[r2SCAN+rVV10] Co5Ni [P-62m]: ΔH_f = -0.02 eV/atom
[PBEsol] tetragonal MoW8 [I4/mmm, #139], (110) surface plane, film thickness 20.0 Å: WF = 4.88 eV
[HSE06] Nb, (001) film, about 14 Å thick, with Ti for the outermost Nb: magnetization M = 0.68 μB per atom
[r2SCAN+SOC] triclinic Sn5Au3Ni3La3Sb [P1, #1], dopants on nearby sites: DOS within ~0.4 eV of E_F = 0.397 states/eV per atom
[PBEsol] orthorhombic dipotassium peroxide [Cmce, #64], (110) surface plane, film thickness 9.6 Å: surface formation energy = 0.37 J/m²
[BEEF-vdW] tetragonal Al6Cu2IrRu3 [P4/mmm, #123], neutral vacancy on the Al sublattice (next to 6 Al, 4 Cu and 4 Ir), 48-atom supercell, elemental reference states (remark: doubtful: it includes the strain energy of another functional's geometry): defect formation enthalpy ΔH_f = 1.27 eV
[LDA] monoclinic Pt2BaSb2 [C2/m, #12], (110) surface plane, film thickness 9.5 Å: WF = 3.71 eV
[HSE12s+SOC] Sc2IrAg [Fm-3m], (110) surface, 4.6 Å film: WF = 3.44 eV
[LDA] tetragonal ZnCdSiGeAs4 [I-4, #82], Ga dopant on a Ge site, 1/5 substitution: calculated max. energy gap near E_F = 0.416 eV, calculated energy of the lowest unoccupied state relative to the highest occupied state = 0.000 eV
[rVV10] triclinic TaHf2S5Te [P1, #1], N dopant on a S site (site 2 of 5), 1/20 substitution: substitution energy = 0.46 eV
[HSE06] monoclinic Sc4CN [C2/m, #12], (010) surface plane, film thickness 8.1 Å: calculated bandgap = 0.00 eV
[r²SCAN] monoclinic ordered Mn2Ga0.5Al2.5 [C2/m, #12]: a = 13.57 Å, unit-cell edge length b = 4.028 Å, cell parameter along the c axis = 6.222 Å, mass per unit volume = 4.661 g cm⁻³, ⟨d_NN⟩ = 2.563 Å, conventional-cell β = 117.3 °
[r²SCAN] cubic RhScLiSb [F-43m, #216], neutral vacancy on the Sb sublattice, 64-atom supercell, elemental reference states (remark: doubtful): defect formation enthalpy ΔH_f = 4.41 eV
[optB88-vdW] SnCu3, (001) slab, thickness ≈ 10 Å, Ti substituted for the outermost Sn: DOS within ~0.2 eV of E_F = 0.721 states/eV per atom
[r²SCAN] Mg2CuGaSe4 [I-42m], I substituting for Se, 1 in 20: calculated max. energy gap near E_F = 1.003 eV, calculated energy of the lowest unoccupied state relative to the highest occupied state = 0.000 eV
[N12-SX] cubic RhTiAs [F-43m, #216]: calculated bandgap = 1.72 eV
[SCAN+rVV10] rhombohedral TiCr2NiO6 [R3, #146]: highest spin moment of any atom = 2.852 μB
[PBEsol] Fe7Co [P4/mmm]: DOS within ~0.4 eV of E_F = 0.864 states/eV per atom, near-E_F spin polarization = 23.98 %, highest spin moment of any atom = 2.402 μB
[HSE12s] hexagonal Ag7Au4 [P-6m2, #187], neutral vacancy on the Au sublattice (11-fold site), 33-atom supercell: DOS within ~0.4 eV of E_F = 0.220 states/eV per atom
[r²SCAN] rhombohedral Fe3Cr5Mn3Si5 [R3m, #160] (remark: doubtful): DOS within ~0.4 eV of E_F = 0.422 states/eV per atom, near-E_F spin polarization = -75.54 %, highest spin moment of any atom = 3.236 μB
[r²SCAN] monoclinic Al2In3N3P2 [Cm, #8], (010) surface plane, film thickness 5.4 Å: surface formation energy = 1.07 J/m²
[optB88-vdW] orthorhombic SnGe2 [Imma, #74], (110) surface plane, d_slab = 11.9 Å, hydrogen termination: EA = 4.02 eV
[PBEsol] K2ZnF4 [I4/mmm], neutral O interstitial, 35-atom cell, from the pure elements: defect formation enthalpy ΔH_f = 2.29 eV
[LDA] cubic PtNiFe6N2 [Fm-3m, #225]: magnetization M = 1.60 μB per atom